Compound	Symmetry	Case	Theory	Remark	Result
gaseous BMe(OH)2	-	name: dihydroxy(methyl)borane	r2SCAN-D4//ωB97X-D3(BJ)	not checked against measurements	ionization energy without geometry relaxation 11.34 eV; adiabatic ionization potential 10.22 eV
cubic diamond (C)	-	interstitial oxygen atom (O$_\text{i}$), chemical potentials referenced to the elemental phases	rev-vdW-DF2 with HSE06 band edges	a lower state may be missing; not checked against measurements	defect formation energy at mid-gap 7.15 eV; most stable charge state with the Fermi level at midgap 0.00 e
alpha-quartz SiO2	P3221	As on Si's site next to P on Si's site, charge -1, spin 1/2, about C1 symmetry, nucleus: O with 1 P at 1.45 Å, 2.76 Å from the atom with the most spin	DFT-HSE06	this charge is never the stable one	principal component of A(¹⁷O) with the smallest absolute value -47.4 MHz; principal component of A(¹⁷O) with the second-largest magnitude -47.5 MHz; principal component of A(¹⁷O) with the largest absolute value -56.4 MHz; core-polarisation term of the isotropic ¹⁷O HFCC 1.45 MHz
Ru(4-1-30)	P6$_3$/mmc, hexagonal	unreconstructed stepped surface, (10-10) terraces with closely spaced top two planes, PBEsol minimum-energy edge termination with 7-fold coordinated Ru as its least coordinated atom	LDA on rescaled PBEsol geometries	not checked against measurements	γ$_{surf}$ 3.91 J/m^2